{"formula": "H-capped diamond(111), each top C atom bonded to exactly one H", "case": "ordered monolayer of the alkyne C10H18 (C-H* + R-C≡CH → C-CH=CHR*, R = octyl), 5.21 molecules per nm², 2 per cell", "xc": "rev-vdW-DF2", "remark": "this kind of calculation missed its lab check; such tilts were far too large", "mean tilt of the tails from the surface normal [degrees]": 25.5}